First-principles data

When the step with initial state CH* and final state C* + H* on Ru (10-11) is calculated with rev-vdW-DF2, the C-H distance in the transition state (breaking bond) is 1.47 Å, the magnitude of the transition state's imaginary frequency (rigid slab) is 932 cm-1, the net Bader charge on the adsorbate in the transition state is -0.74 e and the zero-point correction to the forward barrier is -0.16 eV.